crystal	symmetry	case	measured	functional	remark	result
BaRuPF	P4/nmm	+2% uniaxial strain along [100]	-	r2SCAN	-	mean density of states in a window of roughly ±0.2 eV centred on E_F 0.271 states/eV per atom; E(ε) − E(0) 2.879 meV/atom; uniaxial stress (tension positive) 2.306 GPa
rhombohedral InGaCdO₄	R3m, no. 160	-	-	PBEsol	-	CBM effective mass 0.14 m0
tetragonal ErSb₂O₄Cl	P4/mmm, no. 123	-	-	BLYP+U	-	atomic volume 17.1 Å³ per atom
trigonal Si₆C₅Sn	P3m1, no. 156	at a pressure of 1.5 GPa	-	rev-vdW-DF2	-	calculated band-gap energy 0.00 eV
ScB2N3	P63/m	-	-	r2SCAN+SOC	doubtful: it includes the strain energy of another functional's geometry	heat of formation -1.18 eV/atom
tetragonal CdPd₅AlGa	I4mm, no. 107	-	-	LDA	doubtful: it includes the strain energy of another functional's geometry	heat of formation -0.61 eV/atom
triclinic C₁₄H₄S₁₂	P-1, no. 2	biaxial ε_∥ = +2.4%, (010) plane	-	optB86b-vdW	-	calculated band-gap energy 1.13 eV
cubic Mo₄Ag₃O₁₂	Im-3, no. 204	-	-	r2SCAN	-	atomic volume 12.0 Å³ per atom
tetragonal NdIrSb	I4₁md, no. 109	-	-	PBEsol	-	atomic volume 23.4 Å³ per atom
beta-manganese dioxide	P4₂/mnm, no. 136	biaxial ε_∥ = -0.75%, (001) plane	unstrained MnO2 (β, P42/mnm): band gap 0.26 eV	HSE06	-	calculated band-gap energy 1.89 eV
orthorhombic CrMoPt₂Ni₁₂	Cmmm, no. 65	shear strain of +1.5% between the [001] and [010] directions	-	r2SCAN	doubtful: the run may have ended in a false, metastable or unconverged electronic or spin state	magnetic moment 0.41 μB per atom
monoclinic VSn₂PtS₈	P2/m, no. 10	-2.4% uniaxial deformation along [100]	-	HSE06	doubtful: the cells may be in different spin or electronic states, so their differences needn't come from the stated change	magnetic moment 0.08 μB per atom
trigonal MgHg₅Te₆	P3m1, no. 156	+1.5% uniaxial deformation along [11-20]	-	PBEsol+D3(BJ)	-	atomic volume 32.7 Å³ per atom
rhombohedral GaAsO₃	R3m, no. 160	-	-	r2SCAN	-	hole conductivity effective mass (directional harmonic mean) 1.617 m0
tetragonal Ti₄W₅	I4/mmm, no. 139	-	-	vdW-DF-cx	-	mean density of states in a window of roughly ±0.2 eV centred on E_F 1.265 states/eV per atom
trigonal Hf₄Se₇Te	P3m1, no. 156	(0001) biaxial strain, ε_∥ = -4.5%, ε_⊥ = 0	-	HSE06+D3(BJ)	-	calculated band-gap energy 0.00 eV